Calculated properties

Task: estimate the PBEsol result for HfNi3 (space group Pm-3m) (lattice parameters set to HfIr3 values).
Answer: magnetization M 0.0 μ_B/atom

Task: estimate the HSE06 result for Ag2AuCoO4 (space group Pm).
Answer: magnetization M 0.0 μ_B/atom

Q: What does SOGGA give for MgMn2Zn4O7 (space group R3m) (lattice parameters set to MgCd2Zn4O7 values)?
A: The magnetization M is 0.7 μ_B/atom.

Q: What does r²SCAN+rVV10 give for MnCoP4 (space group P2/m) (lattice parameters set to MnRuP4 values)?
A: The magnetization M is 0.2 μ_B/atom.

Q: What does WC give for NbTiMn4 (space group F-43m)?
A: The magnetization M is 0.2 μ_B/atom.

Task: estimate the WC result for CuMnAs (space group P4/nmm) (remark: not the ground state).
Answer: magnetization M 0.9 μ_B/atom

Task: estimate the r2SCAN result for Sc3TiIn4 (space group I4/mmm).
Answer: magnetization M 0.4 μ_B/atom

Task: estimate the optB88-vdW result for Co2Ni2GeSi (space group P4mm) (lattice parameters set to Pd2Ni2GeSi values).
Answer: magnetization M 0.2 μ_B/atom

Task: estimate the revPBE0 result for AgScMnCl6 (space group P312).
Answer: magnetization M 0.6 μ_B/atom

Task: estimate the PBEsol result for TiAu2Zn (space group P4/mmm) (on the lattice of ScAu2Zn).
Answer: magnetization M 0.2 μ_B/atom

Q: What does HSE06 give for PtNiSi (space group F-43m) (lattice parameters set to PtPdSi values) (remark: doubtful)?
A: The magnetization M is 0.0 μ_B/atom.

Task: estimate the HSE06 result for SrPbFeBiO6 (space group F-43m) (remark: not the ground state).
Answer: magnetization M 0.5 μ_B/atom

In experiments on Fe2B (CuAl2 type, I4/mcm), the saturation moment per atom is 1.27 μB.
Task: estimate the AM05 result for diiron boride (space group C2/m).
Answer: magnetization M 1.3 μ_B/atom

Q: What does PBEsol give for CoNiCu8 (space group P2/m)?
A: The magnetization M is 0.2 μ_B/atom.

Q: What does LDA give for CaCoS2O8 (space group C2/m)?
A: The magnetization M is 0.2 μ_B/atom.

Task: estimate the r²SCAN+rVV10 result for PdCo8 (space group I4/mmm).
Answer: magnetization M 1.7 μ_B/atom

Q: What does r2SCAN give for NiZrF6 (space group R-3)?
A: The magnetization M is 0.2 μ_B/atom.

Q: What does PBEsol+U give for BaNiO3 (space group Pm-3m) (remark: doubtful)?
A: The magnetization M is 0.0 μ_B/atom.

Task: estimate the LDA result for Pt7Ni2 (space group P-31m).
Answer: magnetization M 0.4 μ_B/atom

Q: What does r2SCAN give for CoPt8 (space group I4/mmm) ((001) in-plane biaxial strain of -0.75%)?
A: The magnetization M is 0.4 μ_B/atom.

Q: What does rMGGAC give for WFeIrRh (space group I-4m2)?
A: The magnetization M is 0.7 μ_B/atom.

Task: estimate the AM05 result for Mn2SnSe4 (space group P2/m).
Answer: magnetization M 0.0 μ_B/atom

Task: estimate the HSE06 result for FeRh2In (space group P4/mmm) (at 3 GPa).
Answer: magnetization M 1.3 μ_B/atom

Task: estimate the r²SCAN+D3(BJ)-ATM result for YTi5Al4 (space group P4/mmm) (on the lattice of YSc5Al4).
Answer: magnetization M 0.6 μ_B/atom